First-principles data

compound & space group & case & method & nearest-neighbour Re–N distance, charge state -3 [angstrom] & distance of the Re atom from the lattice site, charge -3 [angstrom] \\
\hline
Si$_2$CN$_4$ & Aea2 & Re-on-C substitution & r2SCAN & 1.76 & 1.16 \\